Simulation summary

diamond-cubic Ge (space group Fd-3m), C on Ge's site next to a vacancy of Ge, at the measured lattice, charge -3, C3v symmetry by PBEsol → C–Ge separation averaged over 3 neighbours of the defect's carbon atom (64-site supercell, single-k-point sampling) 1.973 Å